DFT results

| Compound | Space group | System | Method | Remark | Result |
|---|---|---|---|---|---|
| Sr3GaGe3 | C2/m, No. 12 | - | r²SCAN, for the best-conducting or the mean polarisation | above a zero of ε1 at 0.46 eV that is too damped to count | lowest plasmon energy (best-conducting or mean polarization) 12.33 eV |
| Tm3Ni2Ga9 | Immm, No. 71 | - | r²SCAN, for the best-conducting or the mean polarisation | above a zero of ε1 at 1.17 eV that is too damped to count | lowest plasmon energy (best-conducting or mean polarization) 14.72 eV |
| Pd8Se | I4/mmm, No. 139 | - | r²SCAN+rVV10, for the best-conducting or the mean polarisation | above a zero of ε1 at 0.72 eV that is too damped to count | lowest plasmon energy (best-conducting or mean polarization) 23.65 eV |
| KMo3S3 | P63/m | wavelength: 633, thickness: 10 | r²SCAN+rVV10, for the best-conducting or the mean polarisation | - | lowest plasmon energy (best-conducting or mean polarization) 0.86 eV; photon energy at which the imaginary part of the interband dielectric function reaches 1 (highest-conductivity polarization or polarization average) 2.04 eV |
| Ca3ZnSi2 | Pnma, No. 62 | - | r²SCAN, for the best-conducting or the mean polarisation | above a zero of ε1 at 0.61 eV that is too damped to count | lowest plasmon energy (best-conducting or mean polarization) 12.75 eV |
| Ti2Mn3Ge | P63/mmc, No. 194 | - | r²SCAN, for the best-conducting or the mean polarisation | above a zero of ε1 at 0.52 eV that is too damped to count | lowest plasmon energy (best-conducting or mean polarization) 18.71 eV |
| SrLaCuSi3 | Cmmm, No. 65 | - | r²SCAN, for the best-conducting or the mean polarisation | above a zero of ε1 at 0.77 eV that is too damped to count | lowest plasmon energy (best-conducting or mean polarization) 13.55 eV |
| Sb3Te2 | R-3m | - | r²SCAN, for the best-conducting or the mean polarisation | above a zero of ε1 at 0.91 eV that is too damped to count | lowest plasmon energy (best-conducting or mean polarization) 16.46 eV |
| MnAl3 | I4/mmm | - | r²SCAN, for the best-conducting or the mean polarisation | above a zero of ε1 at 0.75 eV that is too damped to count | lowest plasmon energy (best-conducting or mean polarization) 17.28 eV |
| V5Cr | Cmmm, No. 65 | - | r²SCAN+rVV10, for the best-conducting or the mean polarisation | above a zero of ε1 at 1.65 eV that is too damped to count | lowest plasmon energy (best-conducting or mean polarization) 10.62 eV |
| Y4AgZn3 | R-3m | - | r²SCAN+rVV10, for the best-conducting or the mean polarisation | above a zero of ε1 at 1.36 eV that is too damped to count | lowest plasmon energy (best-conducting or mean polarization) 12.46 eV |
| ZrNbSb | I4/mmm, No. 139 | - | r²SCAN, for the best-conducting or the mean polarisation | above a zero of ε1 at 0.68 eV that is too damped to count | lowest plasmon energy (best-conducting or mean polarization) 18.19 eV |
| Sc4Se3S2 | C2/m, No. 12 | wavelength: 555, thickness: 200 | PBEsol, for the best-conducting or the mean polarisation | - | lowest plasmon energy (best-conducting or mean polarization) 1.45 eV |
| Pr3Pd2Ge3 | Cmcm, No. 63 | - | r²SCAN, for the best-conducting or the mean polarisation | above a zero of ε1 at 0.70 eV that is too damped to count | lowest plasmon energy (best-conducting or mean polarization) 14.02 eV |
| Heusler Cu2HfAl | Fm-3m | - | r²SCAN, for the best-conducting or the mean polarisation | above a zero of ε1 at 1.14 eV that is too damped to count | lowest plasmon energy (best-conducting or mean polarization) 16.36 eV |
| Hf2Pt3 | I4/mmm | - | r²SCAN+rVV10, for the best-conducting or the mean polarisation | above a zero of ε1 at 1.81 eV that is too damped to count | lowest plasmon energy (best-conducting or mean polarization) 12.81 eV |
| Zr2CN | R-3m, No. 166 | - | r²SCAN, for the best-conducting or the mean polarisation | above a zero of ε1 at 2.04 eV that is too damped to count | lowest plasmon energy (best-conducting or mean polarization) 15.47 eV |
| LaIrSn | P-62m, No. 189 | - | r²SCAN, for the best-conducting or the mean polarisation | above a zero of ε1 at 0.86 eV that is too damped to count | lowest plasmon energy (best-conducting or mean polarization) 13.69 eV |
| Fe6CoGe | P4/mmm, No. 123 | - | r²SCAN, for the best-conducting or the mean polarisation | above a zero of ε1 at 6.29 eV that is too damped to count | lowest plasmon energy (best-conducting or mean polarization) 16.69 eV |
| NiCuAl | Cmcm, No. 63 | - | r²SCAN, for the best-conducting or the mean polarisation | above a zero of ε1 at 2.67 eV that is too damped to count | lowest plasmon energy (best-conducting or mean polarization) 16.91 eV |
| Y2Fe2Si2B | C2/m, No. 12 | - | r²SCAN, for the best-conducting or the mean polarisation | above a zero of ε1 at 0.39 eV that is too damped to count | lowest plasmon energy (best-conducting or mean polarization) 16.74 eV |
| Y3Si4 | Cmcm | - | r²SCAN, for the best-conducting or the mean polarisation | above a zero of ε1 at 0.75 eV that is too damped to count | lowest plasmon energy (best-conducting or mean polarization) 15.53 eV |
| V3Te2 | I4/mmm, No. 139 | - | r²SCAN+rVV10, for the best-conducting or the mean polarisation | above a zero of ε1 at 0.46 eV that is too damped to count | lowest plasmon energy (best-conducting or mean polarization) 18.98 eV |
| Ca4MgSn3 | I4/mcm | - | r²SCAN+rVV10, for the best-conducting or the mean polarisation | above a zero of ε1 at 1.16 eV that is too damped to count | lowest plasmon energy (best-conducting or mean polarization) 12.18 eV |